Calculated properties

With r2SCAN+rVV10, we obtain for rhombohedral Ba3MgCdSb2Te2 [R3m] a shear modulus of 22 GPa and a Young's modulus of 55 GPa. Calculations on orthorhombic Cu2SiSe3 [Imm2] with r2SCAN+rVV10 yield a shear modulus of 30 GPa and a Young's modulus of 80 GPa. Calculations on EuMn2AsN [Cmcm] with r2SCAN yield a shear modulus of 57 GPa and a Young's modulus of 137 GPa. With r2SCAN, we obtain for monoclinic Sr2Pt(OH)2S2 [C2/m] a shear modulus of 22 GPa and a Young's modulus of 58 GPa. With r2SCAN+rVV10, we obtain for monoclinic GaAl4N5 [P21] a shear modulus of 128 GPa and a Young's modulus of 319 GPa. With r2SCAN, we obtain for HfTiN [Pmn21] a shear modulus of 115 GPa and a Young's modulus of 290 GPa. With r2SCAN+rVV10, we obtain for hexagonal Sr2BeSiF2 [P63/mmc] a shear modulus of 46 GPa and a Young's modulus of 113 GPa. When Mo2N (fcc, Fm-3m) is measured, the Young's modulus is 401 GPa (film, nanoindentation). With r2SCAN, we obtain for orthorhombic Mo2N [Cmcm] a shear modulus of 125 GPa and a Young's modulus of 333 GPa. With r2SCAN+rVV10, we obtain for cubic K4SnSe4 [P-43n] a shear modulus of 9 GPa and a Young's modulus of 23 GPa. Calculations on orthorhombic Sr7Cu24PtO32 [Cmm2] with r2SCAN+U yield a shear modulus of 43 GPa and a Young's modulus of 112 GPa. Calculations on HfZnSi [Pnma] with r2SCAN yield a shear modulus of 83 GPa and a Young's modulus of 207 GPa. With r2SCAN+rVV10, we obtain for monoclinic ZnIn2SnN4 [Pc] a shear modulus of 62 GPa and a Young's modulus of 162 GPa.